Simulation summary

- ordered GeSe0.75S0.25 in P-1, O incorporated on the S sublattice, ordered phase of the alloy: HSE06 only stable charge state q 0.00 e
- bare Au(111) surface, ordered monolayer of the phosphonic acid C11H25O4P (R-PO(OH)2 → RPO3H* + ½ H2, R = 11-hydroxyundecyl), packing density 3.43 molecules/nm², 1 per supercell: rev-vdW-DF2 (remark: without the herringbone reconstruction) number of tail bonds in the gauche conformation 0 per cell, average number of molecule–surface bonds 2 per molecule, avg. bond length, adsorbate O to substrate Au 2.29 Å
- β-Ga2O3 in C2/m, N on O's site next to a vacancy of O, on the O site with 4 Ga neighbours at a mean 2.01 Å and the O site with 3 Ga neighbours at a mean 1.87 Å, net spin 1 μB at charge 0 and 0 μB at charge -1, in a metastable form at charge 0: DD-r2SCAN + one-dimensional multiphonon theory with HSE06 coupling (remark: one charge is never the lowest (negative U); such values missed their lab check badly, and real capture can be far faster) direct non-radiative multiphonon capture cross-section for electrons at 300 K, defect initially in charge state 0 1.8e-15 cm²
- Zn(C2H5)2 on W(110): rev-vdW-DF2 (remark: this method missed its lab check; some starts fell apart, so it may be short-lived) adsorption energy ΔE_ads (exothermic negative) -1.81 eV, formation energy relative to Zn(s), CH4(g) and H2(g) 1.93 eV
- non-crystalline SiC hydrogenated to 42 at.% H (cell formula Si40C44H60), reaction Si-Si + HBr → Si-Br + H-Si of one molecule with one Si-Si bond, one typical scissile bond of 2.39 Å, first coordination shell of the attacked Si: 1 H, 2 C, 1 Si, of the leaving Si: 2 C, 2 Si at 95°, 115° and 130° from the bond: PBE0-D3(BJ) on r2SCAN+rVV10 geometries (remark: the glass is a bond-switching model) theoretical zone-center band gap of the bare supercell before adding the molecule 4.35 eV, theoretical reactant-state energy gap of the cell at the Gamma point (molecule alongside) 4.37 eV, theoretical HOMO–LUMO gap of the product cell at Γ 4.54 eV
- Mo(C6H6)2 adsorbed on Mo(110): detailed balance with unit sticking on r2SCAN+rVV10//rev-vdW-DF2 (remark: the same calculation in rev-vdW-DF2 missed its lab check on binding energies) log10 k_des(400 °C) in s⁻¹ -0.9
- hexacoordinate site on the (100) face of ScF3, reaction Sc(OCH3)2* + F* + Si(CH3)3(OCH3)(g) → Sc(OCH3)3* + SiF(CH3)3(g) at a top Sc atom (originally bonded to 6 F), cell area 1.62 nm²: rev-vdW-DF2//r2SCAN+rVV10 (remark: not checked against measurements) ΔE of ligand uptake 0.02 eV
- amorphous GaZnO_x (Ga/Zn = 1/1), O atom (bonded to 2 Ga and 2 Zn; 3.10 Å from the defect) at an O vacancy (charge +2; the missing O was bonded to 1 Ga and 2 Zn; nearest metals Zn at 1.9 Å, Ga at 2.4 Å, Zn at 2.4 Å, Ga at 2.7 Å and Zn at 2.8 Å): HSE06 on r2SCAN geometries (remark: such values missed their lab check; a learned potential made the glass) C_Q(¹⁷O) -2.30 MHz
- bare Pd(111), ordered monolayer of the amine C10H6F17N (R-NH2 → RNH2*, R = 1H,1H,2H,2H-perfluorodecyl), 3.81 molecules per nm², 1 per cell: rev-vdW-DF2 (remark: this kind of calculation missed its lab check; r2SCAN+rVV10's magnetism here may be an artefact; such tilts were far too large) tail tilt angle θ from the surface normal 29 deg
- N-covered Ir(100) at a coverage of 10.2 N atoms/nm², starting from the clean surface, reaction N(g) → N(surface), cell area 1.18 nm²: RPBE//r2SCAN+rVV10 (remark: r2SCAN+rVV10 missed its lab check; a rebuilt layer, which a real surface needn't reach) mean energy change of the reaction on going from zero to this coverage -4.52 eV
- elemental silicon, Ga on a lattice site adjacent to Pt on a lattice site, most stable geometry for each charge state: HSE06 (remark: the spin is unsure) acceptor ionization energy (−/0) 0.75 eV, pressure dependence of the (0/-1) level above EV, d(ET − EV)/dP -6 meV/GPa, pressure coefficient of the (0/-1) transition level relative to the conduction band, as depth below the CBM -12 meV/GPa
- gaseous silicon dichloride (SiCl2), Si atom (bonded to 2 Cl), isolated molecular species: CCSD(T) with a fixed core hole on r2SCAN+rVV10 geometries Si 2p3/2 binding energy shift relative to Si bonded to 4 H in gas-phase SiH4 1.97 eV
- vapor-phase conversion of SiF4 and SiCl4 into SiClF3 and SiCl3F by exchange of ligands: ωB97M-V//ωB97X-D3(BJ) (remark: not checked against measurements) ΔH_rxn at 298 K 1.6 kJ/mol, Gibbs free energy of reaction at 100 °C and 1 bar -7.3 kJ/mol, Gibbs free energy of reaction at 200 °C and 1 bar -9.8 kJ/mol, Gibbs free energy of reaction at 300 °C and 1 bar -12.2 kJ/mol, Gibbs free energy of reaction at 400 °C and 1 bar -14.7 kJ/mol
- zinc-blende InP in F-43m, O on P's site next to O on P's site, charge +1, spin 1/2, about Cs symmetry, nucleus: P with 4 In at 2.56 to 2.57 Å, 6.65 Å from the atom with the most spin, mean of 2 alike: r2SCAN on HSE06 geometries (remark: this charge is never the stable one) spin density integrated over the atom's Voronoi cell 0.012 electrons
- surface reaction between RhCl(PF3)2* and BH2* giving Rh(PF3)2* and BH2Cl* on rhodium (100): optB88-vdW//rev-vdW-DF2 (remark: this method puts whole depositions too far uphill; a bond is so stretched that an adsorbate may be little more than its pieces; a ligand is bound by another atom than usual) ΔE of reaction with adsorbates at infinite separation 0.73 eV
- W self-diffusion along the coincidence interface of W(001) with TiN(001), domain-matched at 8:9 surface unit cells, 45° twist, TiN carrying strains of -0.2% and -0.2%: r2SCAN (remark: this method missed its lab check; an idealized interface) V_W formation energy 0.44 eV, tungsten self-interstitial formation energy 0.84 eV